When IrS4 [P2_1/c, monoclinic] is calculated with r2SCAN+rVV10, the single-crystal elastic constant C46 is -23.9 GPa.

We ran r2SCAN+rVV10 on Cs3In2PuBr9 [C2/m] and found that its E_f is -1.61 eV atom⁻¹.